interstitial H near the interface of monoclinic HfO2(001) on amorphous SiO2 (0.2 Å into the amorphous SiO2 from interface 2, bonded to 1 O at charge +2, bonded to 1 Hf + 1 Si at charge -1) was studied in HSE06 hybrid DFT (remark: one site in one model; a metastable level; includes a wider rearrangement of the stack; its rebonding leaves an atom further out short of a bond; the H stays a proton, with its electrons on the stack's own atoms; this method missed its lab check; includes rebonding), where its vertical level above valence band of monoclinic HfO2 (charge 0 to -1) equals 5.61 eV, its relaxation energy after the vertical transition (charge 0 to -1) equals 1.93 eV, its vertical level above valence band of monoclinic HfO2 (charge -1 to 0) equals 0.36 eV, its relaxation energy after the vertical transition (charge -1 to 0) equals 3.32 eV and its mass-weighted displacement ΔQ between the charge states (0/-1) equals 19.7 amu^½ Å.